Computed values

* tetragonal TiScLa2O6 (P4/mmm, #123), under 6 GPa: DFT-r2SCAN (remark: doubtful) largest atomic spin magnetic moment 0.506 μ_B
* tetragonal Ta5As4 (I4/m, #87), lattice fixed to that of Mo5As4: DFT-PBE ⟨dNN⟩ 2.607 Å, avg. 1NN shell distance (Ta site) 2.725 Å
* GaSn3 (Fm-3m), at 3 GPa: DFT-PBE a-axis length 7.339 Å, calculated density 7.157 g/cm3, ⟨dNN⟩ 3.178 Å, minimum first-shell coordination distance d_min of Sn 3.178 Å, first-shell Sn bond distance (max.) 3.178 Å, relative volume change -5.731 %
* orthorhombic SnGeO4 (Pmn21, #31), under uniaxial strain of +2% in the [100] direction: PBE0@PBE computed direct gap Eg,dir 3.370 eV